First-principles data

monoclinic HfO2 in #14, nearest-neighbor S_{O}–N_{i} pair
functional: r²SCAN
remark: S_O–N_i(+6) may not be converged; S_O–N_i can rearrange into a lower defect; a level of S_O–N_i may be missing
metastable (7+/6+) thermodynamic transition level above the valence band edge: -0.39 eV

β-Ga2O3 in #12, nearest-neighbor Ge_{Ga}–H_{i} pair
functional: HSE06
metastable (+/0) thermodynamic transition level above the valence band edge: 3.02 eV
metastable (+/0) thermodynamic transition level below the conduction band edge: 1.16 eV

cubic In2O3, nearest-neighbor Zn_{In}–Zn_{In} pair
functional: HSE06
metastable (0/-) thermodynamic transition level above the valence band edge: 2.01 eV
metastable (0/-) thermodynamic transition level below the conduction band edge: 0.59 eV
metastable (-/2-) thermodynamic transition level above the valence band edge: 1.40 eV
metastable (-/2-) thermodynamic transition level below the conduction band edge: 1.20 eV

alpha-Al2O3 in R-3c, C on Al's site next to Ti on Al's site
functional: r²SCAN
remark: C_Al–Ti_Al(-3) has rearranged away from the named sites
metastable (2-/3-) thermodynamic transition level above the valence band edge: 4.96 eV

monoclinic ZrO2 in P21/c, La on Zr's site next to Sc on Zr's site
functional: r²SCAN
remark: the host may rearrange around La_Zr–Sc_Zr(0)
metastable (0/-) thermodynamic transition level above the valence band edge: 0.70 eV

zircon-type HfSiO4, nearest-neighbor P_{Si}–H_{i} pair
functional: HSE06
remark: some electrons of P_Si–H_i(-4) may be the host's own
metastable (3-/4-) thermodynamic transition level above the valence band edge: 6.04 eV
metastable (3-/4-) thermodynamic transition level below the conduction band edge: 1.20 eV

hexagonal La2O3, nearest-neighbor Sr_{La}–V_{O} pair
functional: PBE0
metastable (-/2-) thermodynamic transition level above the valence band edge: 5.57 eV
metastable (2-/3-) thermodynamic transition level above the valence band edge: 5.59 eV

InGaZnO4 in #10, nearest-neighbor V_{O}–V_{O} pair, an ordered alloy
functional: r²SCAN
metastable (3+/2+) thermodynamic transition level above the valence band edge: 0.54 eV
metastable (+/0) thermodynamic transition level above the valence band edge: 1.54 eV

Si2N2O in #36, nearest-neighbor B_{Si}–H_{i} pair
functional: HSE06
remark: B_Si–H_i(-2) is lower with its parts further apart
metastable (-/2-) thermodynamic transition level above the valence band edge: 3.95 eV
metastable (-/2-) thermodynamic transition level below the conduction band edge: 2.65 eV

HfZrO4 in #7, nearest-neighbor Ga_{Hf}–W_{Hf} pair, an ordered alloy
functional: r²SCAN
remark: a level of Ga_Hf–W_Hf may be missing
metastable (2-/3-) thermodynamic transition level above the valence band edge: 4.27 eV
metastable (5-/6-) thermodynamic transition level above the valence band edge: 4.52 eV

low quartz (SiO2), nearest-neighbor C_{O}–N_{O} pair
functional: HSE06
remark: C_O–N_O(+3) may not be converged; the host may rearrange around C_O–N_O(+3)
metastable (3+/2+) thermodynamic transition level above the valence band edge: 1.86 eV
metastable (3+/2+) thermodynamic transition level below the conduction band edge: 5.92 eV

AlN, nearest-neighbor B_{Al}–V_{Al} pair
functional: HSE06
remark: B_Al–v_Al can rearrange into a lower defect
metastable (2+/+) thermodynamic transition level above the valence band edge: 0.14 eV
metastable (2+/+) thermodynamic transition level below the conduction band edge: 5.45 eV

wurtzite GaN in P63mc, Cd on Ga's site next to interstitial Ga
functional: r²SCAN
metastable (2+/+) thermodynamic transition level above the valence band edge: 2.19 eV
metastable (+/0) thermodynamic transition level above the valence band edge: 2.12 eV

ZnO, nearest-neighbor Si_{Zn}–V_{O} pair
functional: HSE06
metastable (3+/2+) thermodynamic transition level above the valence band edge: 1.19 eV
metastable (3+/2+) thermodynamic transition level below the conduction band edge: 1.34 eV

InP, nearest-neighbor O_{P}–O_{P} pair
functional: r²SCAN
metastable (2+/+) thermodynamic transition level above the valence band edge: 0.37 eV
metastable (+/0) thermodynamic transition level above the valence band edge: 0.40 eV